First-principles data

Calculations on BaAg2Sn (R-3m) with r²SCAN yield a unscreened plasma energy of free electrons of 4.12 eV, a least unscreened plasma energy over polarisations of 2.28 eV, a lowest plasmon of 9.36 eV, a plasmonic quality −ε1/ε2 at 633 nm of 0.56, a sunlight absorbed by an opaque piece of 45 % and a daylight through a 10 nm film of 42 %. With r²SCAN+U shifted to the HSE06 gap, we obtain for CaNiP4O12 (C2/c) an onset of direct absorption at 1 per μm of 6.20 eV, a theoretical onset above band gap of 0.09 eV, an onset of direct absorption at 10 per μm of 9.25 eV, a direct absorption at 589 nm of 0.00 per μm and an efficiency of an ideal solar cell 0.5 μm thick by direct absorption of 0.0 %. Calculations on Ba2RuPtGa6 (R-3m) with r²SCAN yield a states at Fermi level with spin-orbit coupling of 0.36 per eV per atom. With r²SCAN, we obtain for CsSmMo2O8 (P-3m1) a quadrupole coupling size (Mo) of 0.694 MHz and a highest NQR line (Mo) of 0.208 MHz. Calculations on Rb2PbNp2Se6 (C2/m) with HSE yield a theoretical least direct gap of 1.88 eV. Calculations on K2CaInSb2 (Ibam) with r²SCAN+rVV10 yield a field gradient Vzz (Sb) of 23.2 ×10²¹ V/m², a field gradient's asymmetry (Sb) of 0.92, a quadrupole coupling size (Sb) of 304 MHz and a highest NQR line (Sb) of 81.5 MHz. Calculations on BaLaNpO6 (P-31c) with r²SCAN shifted to the HSE06 gap yield an onset of direct absorption at 1 per μm of 3.35 eV, a theoretical onset above band gap of 0.19 eV, an onset of direct absorption at 10 per μm of 4.28 eV, a direct absorption at 589 nm of 0.00 per μm and an efficiency of an ideal solar cell 0.5 μm thick by direct absorption of 1.9 %. Calculations on C4H9Br2NO2Pb2 (P-1) with HSE yield a theoretical least direct gap of 4.12 eV, a theoretical band gap with spin-orbit coupling of 3.61 eV and a theoretical least direct gap with spin-orbit coupling of 3.68 eV. With r²SCAN, we obtain for HfTiRh6 (P4/mmm) a shear modulus of 129 GPa, a Young's modulus of 329 GPa, a Poisson ratio of 0.28, a density of 12.1 g/cm³, a hydrostatic bulk modulus of 246 GPa and a universal anisotropy index of 0.54. Calculations on Ca3Au3Ga2 (Cmcm) with r²SCAN yield a states at the Fermi level per eV per atom of its element (Ca 3d) of 0.46, a states at the Fermi level per eV per atom of its element (Au 5d) of 0.080, a states at the Fermi level per eV per atom of its element (Ga 4s) of 0.035 and a states at the Fermi level per eV per atom of its element (Ga 4p) of 0.71. With r²SCAN, we obtain for YNiAu (C2/m) an elastic constant (C11) of 139 GPa, an elastic constant (C12) of 88.0 GPa, an elastic constant (C13) of 89.5 GPa, an elastic constant (C22) of 156 GPa, an elastic constant (C23) of 108 GPa and an elastic constant (C33) of 147 GPa. Calculations on Mo2NiRh (Pmmn) with r²SCAN yield a formation energy of -0.09 eV per atom. Calculations on Ba2CuF6 (C2/m) with r²SCAN shifted to the HSE06 gap yield a refractive index at 589 nm (along b) of 1.55, a refractive index at 589 nm (at 23° from c) of 1.55 and a refractive index at 589 nm (at 23° from a) of 1.58. With r²SCAN+U+rVV10, we obtain for TiBr2F (Immm) a field gradient Vzz (Ti) of 5.06 ×10²¹ V/m², a field gradient's asymmetry (Ti) of 0.04, a quadrupole coupling size (Ti) of 30.2 MHz, a highest NQR line (Ti) of 6.48 MHz, a field gradient Vzz (Br) of -14.2 ×10²¹ V/m² and a field gradient's asymmetry (Br) of 0.30. With r²SCAN+rVV10, we obtain for Ca2YHfBi4 (P2/m) a nearest neighbours (Hf–Bi) of 3.00 Å, a nearest neighbours (Y–Bi) of 3.11 Å and a nearest neighbours (Ca–Bi) of 3.16 Å. Calculations on La3CoAg (C2/m) with r²SCAN yield a states at the Fermi level of 0.72 per eV per atom. With r²SCAN+U, we obtain for BaLa4Mn5O15 (C2/m) a nearest neighbours (Mn–O) of 1.93 Å, a nearest neighbours (La–O) of 2.61 Å and a nearest neighbours (Ba–O) of 2.77 Å. With r²SCAN, we obtain for Sc2ZrRh (Imm2) an absorption of a small sphere in water (400 to 700 nm) of 18 μm²/μm³ and an absorption of a small sphere in water (700 to 1350 nm) of 5.6 μm²/μm³. Calculations on CdGe(PO4)2 (C2/m) with r²SCAN shifted to the HSE06 gap yield a refractive index at 589 nm (along b) of 1.70, a refractive index at 589 nm (at 25° from a) of 1.72 and a refractive index at 589 nm (at 25° from c) of 1.75. Calculations on Cs3La2AcSe6 (C2/m) with r²SCAN+rVV10 shifted to the HSE06 gap yield an onset of direct absorption at 1 per μm of 3.25 eV, a theoretical onset above band gap of 0.26 eV, an onset of direct absorption at 10 per μm of 3.41 eV, a direct absorption at 589 nm of 0.00 per μm and an efficiency of an ideal solar cell 0.5 μm thick by direct absorption of 2.4 %. Calculations on TiTaPd4 (P4/mmm) with r²SCAN yield a resistivity times mean free path along worst axis of 26.4 ×10⁻¹⁶ Ω m². With r²SCAN, we obtain for TaPd5Ag2 (I4/mmm) a states at the Fermi level per eV per atom of its element (Ta 5d) of 0.59, a states at the Fermi level per eV per atom of its element (Pd 4d) of 0.18 and a states at the Fermi level per eV per atom of its element (Ag 4d) of 0.068. With r²SCAN, we obtain for Sc3HfAl4 (Pmma) a mean Bader charge (Sc) of 1.27 e, a mean Bader charge (Hf) of 0.45 e and a mean Bader charge (Al) of -1.06 e. With r²SCAN shifted to the HSE06 gap, we obtain for KCd2Zn2P3 (R-3m) a refractive index at long wavelengths of 3.06, an electronic permittivity of 9.36, a refractive index at 589 nm of 3.50, a birefringence at long wavelengths of 0.225, a birefringence at 589 nm of 0.148 and an onset of direct absorption at 1 per μm of 1.13 eV.